First-principles data

Rb₃TlO₃ (P2₁/c) by r2SCAN meta-GGA → energy separation between the two highest valence bands 0.00 eV
Mg₂CoGe (P6₃/mmc) by r2SCAN meta-GGA → density of states at the Fermi energy 0.27 per eV per atom
Au2Al2Se3S (C2) by r2SCAN shifted to the HSE06 gap → n_∞ 2.59, optical dielectric constant 6.70, RI at 589 nm 2.77, long-wavelength birefringence 0.085, Δn(589 nm) 0.075, V-number 11
HfRhPt (P6₃/mmc) by r2SCAN meta-GGA → shear modulus 43.6 GPa, Young's modulus of elasticity 123 GPa, Poisson's ratio ν 0.41, crystal density 16.2 g/cm^3, bulk modulus of elasticity 221 GPa, universal anisotropy 3.5
La₆GeBi₂Te₃ (C2/m) by r2SCAN+rVV10 → electronic density of states N(E_F) with SO coupling 0.39 per eV per atom
LiCoCl₃ (P2₁/m) by r2SCAN+U+rVV10 → distance between the nearest cobalt and chlorine atoms 2.25 Å, distance between the nearest lithium and chlorine atoms 2.41 Å
CaMgIn (P-62m) by r2SCAN meta-GGA → B_0 39 GPa
Tc₂Ru₅Ir (Amm2) by r2SCAN meta-GGA → C_abs/V of a small sphere in water (400–700 nm) 5.1 μm²/μm³, C_abs/V of a small sphere in water (700–1350 nm) 3.2 μm²/μm³
Rb₃Ce₃TiTe₈ (R-3m) by r2SCAN+rVV10 → ⟨q_Bader⟩(Rb) 0.79 e, ⟨q_Bader⟩(Ce) 1.70 e, ⟨q_Bader⟩(Ti) 1.61 e, ⟨q_Bader⟩(Te) -1.13 e
AgAl₂ (P-3m1) by r2SCAN meta-GGA → color coordinate L* 90, colour parameter a* 3, b* -2, chroma C* 3
Sr2InGa3 (Cm) by r2SCAN meta-GGA → shear modulus 32.3 GPa, Young's modulus of elasticity 78.1 GPa, Poisson's ratio ν 0.21, crystal density 5.51 g/cm^3, bulk modulus of elasticity 44.8 GPa, universal anisotropy 0.25
C₁₅H₁₇BrN₂O₄ (P2₁) by r2SCAN+rVV10 → ΔE_f -0.28 eV per atom
MgCuIn (P-62m) by r2SCAN meta-GGA → optical reflectivity R at 450 nm 78 %, optical reflectivity R at 550 nm 73 %, optical reflectivity R at 633 nm 69 %, optical reflectivity R at 650 nm 68 %
Rb2Nb(IO3)6 (R-3) by r2SCAN meta-GGA → N_v at 300 K 5.6e+20 per cm³, E(VB) − E(VB−1) in the spin channel of the valence-band maximum 2.87 eV, magnitude of the VBM offset between spin channels 2.90 eV
Rb₃TlNp₂Te₆ (C2/m) by r2SCAN+rVV10 → average atomic basin volume of rubidium from Bader analysis 30.3 Å^3, average atomic basin volume of thallium from Bader analysis 30.6 Å^3, average atomic basin volume of neptunium from Bader analysis 23.4 Å^3, average atomic basin volume of tellurium from Bader analysis 49.5 Å^3
TlSrBr₂Cl (Cmcm) by r2SCAN+rVV10 → volume 33.1 Å^3/atom
TlCrBr2F (P4/mmm) by r2SCAN+U+rVV10 → color coordinate L* 47, colour parameter a* 16, b* 3, chroma C* 16
RbHgGa2I8 (P-3) by r2SCAN+rVV10 → m* of holes parallel to the (001) plane 2.6 m₀, hole effective mass along c 6.5 m₀
Li₂AgIBr₂ (Cmc2₁) by r2SCAN+rVV10 shifted to the HSE06 gap → direct absorption edge (α = 1 μm⁻¹) 4.31 eV, calculated offset of the absorption onset above the band gap 0.09 eV, direct absorption edge (α = 10 μm⁻¹) 5.01 eV, direct absorption coefficient at 589 nm 0.00 per μm, ideal solar cell efficiency for a 0.5 μm thick absorber with direct absorption only 0.0 %
Sr4Ta3O10 (I4/mmm) by r2SCAN meta-GGA → color coordinate L* 59, colour parameter a* 35, b* 66, chroma C* 75
ZrNi₃Si₂ (P6/mmm) by r2SCAN meta-GGA → volume 12.9 Å^3/atom
BaSbS2F (P-1) by r2SCAN+SOC → spin splitting ΔE_VB 0.00 meV, valence-band spin-splitting constant 0.00 eV Å, conduction-band spin splitting Δ_c 0.00 meV, coefficient α of the linear-in-k spin splitting in the conduction band 0.00 eV Å
Ca₅Ag₂Sn₅ (C2/m) by r2SCAN meta-GGA → volume 27.0 Å^3/atom
Cs3Mn2SnBr9 (P-3m1) by r2SCAN+U+rVV10 → calculated electronic band gap 2.53 eV
TlIn₃S₅ (C2/m) by r2SCAN meta-GGA → 6s orbital population per Tl atom (occupied states) 1.9, thallium 6s band centre (filled states only, valence band top at zero) -3.98 eV, 6p orbital population per Tl atom (occupied states) 0.8, 5s orbital population per In atom (occupied states) 0.9, indium 5s band centre (filled states only, valence band top at zero) -5.65 eV, 5p orbital population per In atom (occupied states) 1.5
ErPSe4 (P-1) by r2SCAN+rVV10 → ΔE_f -0.98 eV per atom
Ti₃Ni₄Al (P4/mmm) by r2SCAN meta-GGA → ρλ figure of merit along the worst transport axis 9.47 ×10⁻¹⁶ Ω m²
ZrNb3C4 (Cmmm) by r2SCAN meta-GGA → bare Drude plasma energy 5.93 eV, energy of the lowest-lying plasmon 17.56 eV, negative of the ratio of the real to the imaginary part of the permittivity at 633 nm 0.03, solar absorptance of an opaque sample 43 %, fraction of daylight transmitted by a 10-nm-thick film 45 %, bandwidth of hyperbolic dispersion 0.00 eV
Rb₅NaO₂Se (P4/mmm) by HSE06 hybrid DFT → calculated E_g^dir 1.74 eV, calculated band gap in the presence of spin-orbit coupling 1.73 eV
Ag₂GaBSe₄ (I-4) by r2SCAN meta-GGA → B_0 66 GPa
Ag₂MnSnTe₄ (I-42m) by r2SCAN+rVV10 shifted to the HSE06 gap → n_∞ 3.15, optical dielectric constant 9.94, RI at 589 nm 2.97, long-wavelength birefringence 0.093, Δn(589 nm) 0.152, direct absorption edge (α = 1 μm⁻¹) 0.81 eV
NaAc(CO₃)₂ (Pmc2₁) by r2SCAN meta-GGA → elastic constant C44 32.2 GPa, elastic constant C55 31.2 GPa, elastic constant C66 20.6 GPa